Simulation summary

[r2SCAN] Ru₃Rh₅ [No. 25]: DOS at the Fermi level = 1.12 per eV per atom